Ag-doped Σ9 (114)[1-10] symmetric tilt grain boundary in fcc Rh, taking the place of rhodium atoms, 3.26 solute atoms per square nanometre
functional: LAK + Landauer transport
remark: the same calculation in r2SCAN missed its lab check on pure metals' clean boundaries; may not be converged
excess specific resistance relative to the clean boundary: 0.158 fΩ m²
area-specific resistance: 0.557 fΩ m²
average reflection probability R: 57.1 %
Landauer–Büttiker conductance per unit area: 1.025 ×10¹⁵ S/m²

F-doped Σ9 (221)[1-10] symmetric tilt grain boundary in fcc Ir, taking the place of iridium atoms, 4.51 solute atoms per square nanometre
functional: PBEsol + Landauer transport
remark: the same calculation in r2SCAN missed its lab check on pure metals' clean boundaries; the solute changed the boundary's structure; may not be converged
excess specific resistance relative to the clean boundary: 0.189 fΩ m²
area-specific resistance: 0.800 fΩ m²
average reflection probability R: 61.2 %
Landauer–Büttiker conductance per unit area: 0.7659 ×10¹⁵ S/m²

interstitial H at the asymmetric 52.2° grain boundary (3 -4 0)/(2 -11 10) (Σ75) in bcc Mo, site ranked 148 of 210 from the most stable by a learned potential, 0.67 solute atoms per nm²
functional: r²SCAN + Landauer transport
remark: this method missed its lab check on pure metals' clean boundaries
excess specific resistance relative to the clean boundary: 0.001 fΩ m²
area-specific resistance: 0.945 fΩ m²
average electron reflection coefficient, incident from the (3 -4 0) grain: 53.0 %
average electron reflection coefficient, incident from the (2 -11 10) grain: 52.3 %
Landauer–Büttiker conductance per unit area: 0.5573 ×10¹⁵ S/m²

Co substituting for Ru at the Σ5 (210)[001] symmetric tilt grain boundary in CsCl-type RuAl, 0.84 solute atoms per nm²
functional: r²SCAN + Landauer transport
remark: this method missed its lab check on pure metals' clean boundaries; what a magnetic solute adds depends strongly on the functional; may not be converged
excess specific resistance relative to the clean boundary: 0.19 fΩ m²
area-specific resistance: 2.00 fΩ m²
average reflection probability R: 72.8 %
Landauer–Büttiker conductance per unit area: 0.3639 ×10¹⁵ S/m²

Ni at the (11-21)[1-100] symmetric tilt grain boundary in hcp Ru, substituting for Ru, 1.19 solute atoms per nm²
functional: LAK + Landauer transport
remark: the same calculation in r2SCAN missed its lab check on pure metals' clean boundaries; may not be converged
excess specific resistance relative to the clean boundary: 0.040 fΩ m²
area-specific resistance: 0.437 fΩ m²
average reflection probability R: 40.7 %
Landauer–Büttiker conductance per unit area: 0.9304 ×10¹⁵ S/m²

W replacing Al at the Σ = 3 (112)[1-10] symmetrical tilt grain boundary in Cu3Au-type Al3Sc, 0.61 at/nm² of solute
functional: LAK + Landauer transport
remark: the same calculation in r2SCAN missed its lab check on pure metals' clean boundaries; may not be converged
excess specific resistance relative to the clean boundary: -0.040 fΩ m²
area-specific resistance: 1.74 fΩ m²
average reflection probability R: 49.4 %
Landauer–Büttiker conductance per unit area: 0.2841 ×10¹⁵ S/m²

B at the Σ5 (001) twist grain boundary in fcc Cu, interstitial, 3.13 solute atoms per nm²
functional: PBEsol + Landauer transport
remark: the same calculation in r2SCAN missed its lab check on pure metals' clean boundaries; the solute changed the boundary's structure; may not be converged
excess specific resistance relative to the clean boundary: 0.135 fΩ m²
area-specific resistance: 0.295 fΩ m²
average reflection probability R: 24.7 %
Landauer–Büttiker conductance per unit area: 0.8364 ×10¹⁵ S/m²

W replacing Ni at a (011) twin boundary in NiSi (MnP-type), 3.01 at/nm² of solute
functional: PBEsol + Landauer transport
remark: the same calculation in r2SCAN missed its lab check on pure metals' clean boundaries; may not be converged
excess specific resistance relative to the clean boundary: 0.46 fΩ m²
area-specific resistance: 2.24 fΩ m²
average reflection probability R: 56.1 %
Landauer–Büttiker conductance per unit area: 0.2505 ×10¹⁵ S/m²

B impurity at the bcc W Σ5 (310)[001] symmetric tilt GB, interstitially segregated, 6.3 solute atoms per square nanometre
functional: LAK + Landauer transport
remark: the same calculation in r2SCAN missed its lab check on pure metals' clean boundaries; the solute changed the boundary's structure; may not be converged
excess specific resistance relative to the clean boundary: 1.34 fΩ m²
area-specific resistance: 2.62 fΩ m²
average reflection probability R: 66.7 %
Landauer–Büttiker conductance per unit area: 0.2546 ×10¹⁵ S/m²

Zn substituting for Cu at the (112)[1-10] symmetric tilt grain boundary in θ-CuAl2, 1.21 solute atoms per nm²
functional: PBEsol + Landauer transport
remark: the same calculation in r2SCAN missed its lab check on pure metals' clean boundaries; may include another fault beside the boundary; a lower structure may exist; may not be converged
excess specific resistance relative to the clean boundary: 0.002 fΩ m²
area-specific resistance: 0.518 fΩ m²
average reflection probability R: 34.7 %
Landauer–Büttiker conductance per unit area: 0.6706 ×10¹⁵ S/m²

Ti at the Σ19 (331)[1-10] symmetric tilt grain boundary in fcc Al, substituting for Al, 5.75 solute atoms per nm²
functional: PBEsol + Landauer transport
remark: the same calculation in r2SCAN missed its lab check on pure metals' clean boundaries; may not be converged
excess specific resistance relative to the clean boundary: 0.673 fΩ m²
area-specific resistance: 1.01 fΩ m²
average reflection probability R: 59.6 %
Landauer–Büttiker conductance per unit area: 0.5889 ×10¹⁵ S/m²

Σ3 (111) symmetric tilt grain boundary about the [1-10] axis in CsCl-type NiAl, with Ta substituting for Al, 1.76 at/nm² of solute
functional: LAK + Landauer transport
remark: the same calculation in r2SCAN missed its lab check on pure metals' clean boundaries; may not be converged
excess specific resistance relative to the clean boundary: 0.528 fΩ m²
area-specific resistance: 1.25 fΩ m²
average reflection probability R: 57.3 %
Landauer–Büttiker conductance per unit area: 0.4604 ×10¹⁵ S/m²